Simulation summary

Calculations on AgMg4Y5 in #123 with DFT (r2SCAN) yield a 4d orbital population per Y atom (occupied states) of 2.4, an Y 4d-band center vs. EF (occupied states) of -1.18 eV, a 4d orbital population per Ag atom (occupied states) of 9.7 and an Ag 4d-band center vs. EF (occupied states) of -5.14 eV.
With hybrid DFT (HSE06), we obtain for Li4Mn3O7 in P-1 a calculated Eg (direct) of 2.93 eV.
With DFT (r2SCAN), we obtain for SrSi7N10 in #7 an electron effective mass along the b axis of 0.45 m_e, an electron effective mass me* at 26° from a of 0.47 m_e and a me* (26° from c*) of 0.55 m_e.
With DFT (r2SCAN), we obtain for Ni3Nb2B2 in #65 an imaginary part of the interband dielectric function at 0.5 eV of 76, an imaginary part of the interband dielectric function at 0.75 eV of 57, an imaginary part of the interband dielectric function at 1 eV of 50, an imaginary part of the interband dielectric function at 1.25 eV of 41, an imaginary part of the interband dielectric function at 1.5 eV of 34 and an imaginary part of the interband dielectric function at 2 eV of 25.